Calculated properties

r2SCAN+rVV10 with HSE06 band edges predicts that rock-salt NbN(100)/ZnGa2Te4(001) (remark: this method failed a lab check: a barrier's change between two metals on one substrate) has an electron barrier of 0.718 eV and a hole barrier of 0.821 eV. r2SCAN+rVV10 with HSE06 band edges predicts that Cmc21 WP2(021) on R-3 MgPSe3(0001) (remark: this method failed a lab check: a barrier's change between two metals on one substrate) has an electron barrier of 1.59 eV and a hole barrier of 1.42 eV. r2SCAN+rVV10 with HSE06 band edges predicts that Pt(111)/phosphorene monolayer (remark: the sheet didn't stay whole; this method failed a lab check: a barrier's change between two contacts, against spectra) has an electron barrier of 0.388 eV and a hole barrier of 1.13 eV. r2SCAN+rVV10 with HSE06 band edges gives Nb(110)/SnSe2 monolayer (remark: the sheet didn't stay whole; this method failed a lab check: a barrier's change between two contacts, against spectra) an electron barrier of 0.634 eV and a hole barrier of 0.801 eV. r2SCAN+rVV10 with HSE06 band edges predicts that the Pt(111)/YPO4(100) interface has an electron barrier of 4.45 eV. r2SCAN+rVV10 with HSE06 band edges gives monolayer ZrSe2 on NbS2 (remark: this method failed a lab check: a barrier's change between two contacts, against spectra) an electron barrier of 1.03 eV and a hole barrier of 0.0142 eV. r2SCAN+rVV10 with HSE06 band edges gives Cr(111)/hexagonal MoS2(0001) (remark: this method failed a lab check: a barrier's change between two metals on one substrate) an electron barrier of 0.731 eV and a hole barrier of 0.715 eV. When Cu on ZrO2 is measured, the Schottky barrier for electrons is 3.25 eV (ALD film on (100) Si, internal photoemission). r2SCAN+rVV10 with HSE06 band edges predicts that Cu(110)/t-ZrO2(100), coincidence cell 3 (remark: this method failed a lab check: a barrier's change between two metals on one substrate) has an electron barrier of 1.49 eV and a hole barrier of 4.20 eV.